First-principles data

free-standing HfO₂ slab (parent phase: polar orthorhombic Pca21, orientation: (001), cation layers: 6), bulk P ∥ c, 3 H₂O/face taken up in a 26 Å² cell, P+ and P− faces as cut | LDA on r2SCAN+rVV10 geometries (remark: not checked against measurements; the film left that phase as it relaxed, and what it became depends on the search) | excess energy per surface area (mean of both faces, relative to the crystal and free H2O at 0 K): -1.074 J/m² | energy relative to the bulk monoclinic (P21/c) phase and free H2O at 0 K: -244.2 meV per cation